Calculated properties

W in Im-3m, no. 229, free-standing (110) slab, 0.67 nm thick,, 3 atomic layers, with 7 Cl atoms/nm² adsorbed in an ordered layer on the top face
functional: RPBE on rescaled r²SCAN geometries
remark: not checked against measurements; the adsorbed atoms are so close that they probably repel and overlap
adsorption energy per Cl atom relative to ½ Cl2 (negative = bound, no ZPE): -2.15 eV